DFT results

Compound; Symmetry; System; Method; Remark; Conduction-band effective mass [m₀]; measured
CsCl-type CsI; -; -; TPSS; doubtful: the result may have an error that comes from the set-up or the analysis; 0.39; electron mass 0.42 m_e (CsCl type, band mass, not polaron mass)
monoclinic ordered Cd0.25Mg0.75S; Cm, monoclinic; -; WC; -; 0.22; -
triclinic ordered Ge0.5Sn0.25Si0.25O2; P1, triclinic; (2,2) superlattice; GGA-PBEsol; -; 0.56; -
tetragonal CsSnClIBr; P4/mmm, tetragonal; (2,2) superlattice; r²SCAN; -; 0.10; -